Computed values

## Cu<sub>5</sub>Au<sub>4</sub>Al (122) in P-1
r²SCAN results
surface energy: 1.1 J/m²

## Pb<sub>16</sub>Ti<sub>15</sub>WO<sub>48</sub> in I4mm
r²SCAN results
density: 7.95 g/cm³
energy above competing phases: 20 meV/atom
cohesive energy: 5.73 eV/atom
states at Fermi level: 0.07 per eV per atom